First-principles data

DFT-PBEsol predicts that blue gold (AuIn2) has a mean energy for a set of vacant lattice sites of 0.84 eV.
DFT (r2SCAN) gives Dy5Tm3Ir2In2 [F-43m, no. 216] a mean energy for a set of vacant lattice sites of 2.03 eV.
DFT (r2SCAN) predicts that NiIr4 [I4/m] has a mean energy for a set of vacant lattice sites of 1.81 eV.
DFT (r2SCAN) gives TaPd12Al3 [P4/mmm, no. 123] a mean energy for a set of vacant lattice sites of 1.18 eV.
DFT (r2SCAN) predicts that TiMnCo [Cmcm, no. 63] has a mean energy for a set of vacant lattice sites of 2.54 eV.
DFT (r2SCAN) predicts that ScNi4Zn [F-43m] has a mean energy for a set of vacant lattice sites of 1.73 eV.
DFT (r2SCAN) gives CaZrSb2 [P-3m1, no. 164] a mean energy for a set of vacant lattice sites of 2.31 eV.
DFT (r2SCAN) gives Nb2Si [Pnma] a mean energy for a set of vacant lattice sites of 2.48 eV.